DFT results

## A-type La2O3, C_O defect, most stable geometry for each charge state
HSE06 results
remark: the supercell may bias an open shell's anisotropy; not checked against measurements
ε(-1/-2) − E_VBM at ΔV/V = -1.5% (hydrostatic): 3.679 eV
ε(-1/-2) − E_VBM at ΔV/V = +1.5% (hydrostatic): 3.600 eV
(-1/-2) charge transition level above the VBM at -2% biaxial strain in the (001) plane: 3.644 eV
(-1/-2) charge transition level above the VBM at +2% biaxial strain in the (001) plane: 3.513 eV
(-1/-2) charge transition level above the VBM at -1% strain under uniaxial stress along [100], most favorable defect orientation: 3.616 eV
(-1/-2) charge transition level above the VBM at +1% strain under uniaxial stress along [100], most favorable defect orientation: 3.627 eV

## unmodified WO3(001) in the monoclinic phase, ordered monolayer of the alcohol C8H18O (R-OH → RO* + H*, R = octyl, H* on a surface anion), molecules packed at 3.69 per nm², 2 to a cell
r2SCAN+rVV10 on rev-vdW-DF2 geometries results
remark: not checked against measurements; protons moved, so the layer isn't quite the equation's product
ΔE_rxn per molecule (vs uncoated surface + gas, negative if favourable): -1.89 eV

## MoPt2 (Immm, No. 71), grain-boundary-free, perfectly rough surfaces (p = 0), orientationally averaged
PBEsol + a Boltzmann size-effect model results
remark: not checked against measurements; its bulk resistivity comes from a calculation that missed its lab check; the lattice has imaginary phonons at 295 K in one or more functionals
ρ(295 K) of a square wire, w = h = 5 nm: 38.9 μΩ·cm
ρ(295 K) of a square wire, w = h = 10 nm: 27.8 μΩ·cm
ρ(295 K) of a square wire, w = h = 20 nm: 22.2 μΩ·cm
ρ(295 K) of a square wire, w = h = 50 nm: 19.0 μΩ·cm

## the gas-phase dissociative electron attachment e⁻ + GaOF → GaO⁻ + F
B2GP-PLYP-D3(BJ)//ωB97X-D3(BJ) results
remark: not checked against measurements
thermochemical reaction threshold ΔE(0 K): 2.13 eV

## K adatom defect on a suspended 1T-PtSe2 monolayer
HSE06 results
remark: depends on the cell's size; not checked against measurements
binding energy of the free neutral atom to the sheet (positive if bound): 1.76 eV

## reaction Ir(hfac)* + O* → Ir* + CF3C(O)2CHC(CF3)O* on Ir(111), hfac: hexafluoroacetylacetonate
harmonic transition-state theory on optB88-vdW//rev-vdW-DF2 results
remark: the same calculation in rev-vdW-DF2 missed its lab check on barriers; the saddle is only one stage's, and another may be higher; DFT didn't follow the whole path
log10 of the forward rate constant in s⁻¹ at 200 °C, per site at unit coverages: -11.1
log10 of the forward rate constant in s⁻¹ at 300 °C, per site at unit coverages: -7.3
log10 of the forward rate constant in s⁻¹ at 400 °C, per site at unit coverages: -4.6
common logarithm of the rate constant of the back reaction in s⁻¹ per site, at 300 °C and unit coverages: -0.1

## amorphous In-Ga-Zn oxide (In:Ga:Zn = 4:2:3), O atom (bonded to 2 In, 1 Ga and 1 Zn at 1.92 to 2.30 Å), defect-free, quenched sample 4
HSE06 on r2SCAN geometries results
remark: such values missed their lab check; a learned potential made the glass
C_Q(¹⁷O): 2.05 MHz

## O_i in a-In-Ga-Zn-O (In:Ga:Zn = 3:2:1), at a site where it rests at charge 0 as a peroxide ion, with O bonded to Ga at 1.91 Å, In at 2.16 Å, and O bonded to Zn at 1.98 Å, Ga at 2.01 Å
r²SCAN results
remark: a learned potential made the glass; not checked against measurements, and a related check on crystals missed; a single hole may be bound too weakly; one site in one model
effective electron correlation energy (U): -0.47 eV